DFT results

* α-cristobalite SiO2(101) with 4.9 single silanols per nm², reaction O-W(NtBu)2(NMe2)* + H2O → O-W(NtBu)2(OH)* + HNMe2 (co-reactant's ligand exchange; following O-H* + W(NtBu)2(NMe2)2 → O-W(NtBu)2(NMe2)* + HNMe2; the grafted W is bonded to one O of the surface), 1.63 nm² cell: transition-state theory on r2SCAN+rVV10 (remark: this method missed its lab check on barriers; the products lie above the transition state) decadic logarithm of the rate per available site in 1/s, from the gas phase over the barrier, at 1 Torr and 100 °C 4.2, decadic logarithm of the rate per available site in 1/s, from the gas phase over the barrier, at 1 Torr and 200 °C 3.5, decadic logarithm of the rate per available site in 1/s, from the gas phase over the barrier, at 1 Torr and 300 °C 3.1, decadic logarithm of the rate per available site in 1/s, from the gas phase over the barrier, at 1 Torr and 400 °C 2.8, log10 of the rate constant in s⁻¹ from the adsorbed state at 100 °C 5.7, log10 of the rate constant in s⁻¹ from the adsorbed state at 200 °C 7.0
* Si0.5Ge0.5(100)(2×1) with two Cl per dimer (one on each atom), etch step (*Ge)2(*GeCl)SiCl + HCl(g) → (*Ge)2SiCl2 + *GeHCl (HCl breaking the Si-Ge dimer bond), at the silicon atom that originally has one 2.04 Å Si-Cl bond and 2.38, 2.39 and 2.46 Å Si-Ge bonds, losing the 2.46 Å bond, 1.22 nm² per cell: transition-state theory on HSE06-D3(BJ)//r2SCAN+rVV10 (remark: r2SCAN+rVV10 missed its lab check on barriers; one random arrangement of the alloy) log base 10 of the number of barrier crossings per second per open site from the gas at 25 °C and 1 Torr -23.6, log base 10 of the number of barrier crossings per second per open site from the gas at 250 °C and 1 Torr -12.2, log base 10 of the number of barrier crossings per second per open site from the gas at 600 °C and 1 Torr -6.0, log10 of the rate constant in s⁻¹ for reaction from the adsorbed state at 25 °C -17.3, log10 of the rate constant in s⁻¹ for reaction from the adsorbed state at 250 °C -4.9
* adsorbate-free GaAs(001) with the c(4×4)α structure, reaction SiH4(g) → SiH3* + H* (dissociative adsorption; SiH3 goes to the As atom and H to the Ga atom) at the two atoms of one dimer (bare Ga and bare As), middle dimer in its block, cell area 1.28 nm²: transition-state theory on r2SCAN+rVV10 (remark: this method missed its lab check on barriers) decadic logarithm of the rate per available site in 1/s, from the gas phase over the barrier, at 1 Torr and 400 °C -2.7, decadic logarithm of the rate per available site in 1/s, from the gas phase over the barrier, at 1 Torr and 550 °C -1.6, decadic logarithm of the rate per available site in 1/s, from the gas phase over the barrier, at 1 Torr and 700 °C -0.8, log10 of the rate constant in s⁻¹ from the adsorbed state at 400 °C 4.3, log10 of the rate constant in s⁻¹ from the adsorbed state at 550 °C 5.7, log10 of the rate constant in s⁻¹ from the adsorbed state at 700 °C 6.7
* clean Si(001)-2×1 treated in a periodic cell of four dimers, reaction PH3(g) → PH2* + H* (dissociative adsorption) at the two atoms of one dimer (bare Si and bare Si), 1.18 nm² surface cell: transition-state theory on r2SCAN+rVV10 (remark: this method missed its lab check on barriers) decadic logarithm of the rate per available site in 1/s, from the gas phase over the barrier, at 1 Torr and 1000 °C 4.6, log10 of the rate constant in s⁻¹ from the adsorbed state at 400 °C 7.8, log10 of the rate constant in s⁻¹ from the adsorbed state at 600 °C 8.9, log10 of the rate constant in s⁻¹ from the adsorbed state at 800 °C 9.6, log10 of the rate constant in s⁻¹ from the adsorbed state at 1000 °C 10.1
* clean Ge(001)-(2×1), reaction GeH4(g) → GeH3* + H* (dissociative adsorption) at the two atoms of one dimer (bare Ge and bare Ge), 2.56 nm² surface cell: transition-state theory on HSE06-D3(BJ)//r2SCAN+rVV10 (remark: r2SCAN+rVV10 missed its lab check on barriers) decadic logarithm of the rate per available site in 1/s, from the gas phase over the barrier, at 1 Torr and 300 °C 0.8, decadic logarithm of the rate per available site in 1/s, from the gas phase over the barrier, at 1 Torr and 400 °C 1.2, decadic logarithm of the rate per available site in 1/s, from the gas phase over the barrier, at 1 Torr and 500 °C 1.5, log10 of the rate constant in s⁻¹ from the adsorbed state at 300 °C 6.4, log10 of the rate constant in s⁻¹ from the adsorbed state at 400 °C 7.3, log10 of the rate constant in s⁻¹ from the adsorbed state at 500 °C 7.9
* H-passivated 4H-SiC(000-1) surface with bilayer steps, reaction SiHCl(g) + H* → SiH2Cl* (insertion in a surface bond) at a surface Si atom at a step's edge, 2.62 nm² surface cell: transition-state theory on ωB97M-V//r2SCAN+rVV10 with a CCSD(T) cluster correction (remark: not checked against measurements) decadic logarithm of the rate per available site in 1/s, from the gas phase over the barrier, at 1 Torr and 1100 °C 2.2, decadic logarithm of the rate per available site in 1/s, from the gas phase over the barrier, at 1 Torr and 1350 °C 2.3, decadic logarithm of the rate per available site in 1/s, from the gas phase over the barrier, at 1 Torr and 1600 °C 2.3, log10 of the rate constant in s⁻¹ from the adsorbed state at 1100 °C 10.3, log10 of the rate constant in s⁻¹ from the adsorbed state at 1350 °C 10.6, log10 of the rate constant in s⁻¹ from the adsorbed state at 1600 °C 10.8
* NH2/NH-terminated β-Si3N4(0001) (6.0 and 6.0 nm⁻², respectively), etch step (*N)SiF3 + HCOOH(g) → *NH + SiF3(OCHO)(g) (HCOOH breaking the last Si-N back bond; once the site has reacted with 2 HF), 1.50 nm² surface cell: transition-state theory on rev-vdW-DF2//r2SCAN+rVV10 (remark: r2SCAN+rVV10 missed its lab check on barriers) log10 of the rate in s⁻¹ at which a free site reacts over the barrier with the gas at 1 Torr, 25 °C -2.8, log10 of the rate in s⁻¹ at which a free site reacts over the barrier with the gas at 1 Torr, 250 °C -1.6, log10 of the rate in s⁻¹ at which a free site reacts over the barrier with the gas at 1 Torr, 600 °C -0.8, log10 of the rate constant (s⁻¹) from the adsorbed state at 25 °C -2.4, log10 of the rate constant (s⁻¹) from the adsorbed state at 250 °C 3.4, log10 of the rate constant (s⁻¹) from the adsorbed state at 600 °C 6.5
* YF3(010), ligand transfer F* + Hacac → acac* + HF, which hands acac to a top Y atom (originally bonded to 8 F), 1.66 nm² surface cell: transition-state theory on rev-vdW-DF2//r2SCAN+rVV10 (remark: r2SCAN+rVV10 missed its lab check on barriers; the products lie above the transition state) log10 of the rate in s⁻¹ at which a free site reacts over the barrier with the gas at 1 Torr, 250 °C 4.2, log10 of the rate in s⁻¹ at which a free site reacts over the barrier with the gas at 1 Torr, 350 °C 3.4, log10 of the rate constant (s⁻¹) from the adsorbed state at 150 °C 6.6, log10 of the rate constant (s⁻¹) from the adsorbed state at 250 °C 7.7, log10 of the rate constant (s⁻¹) from the adsorbed state at 350 °C 8.4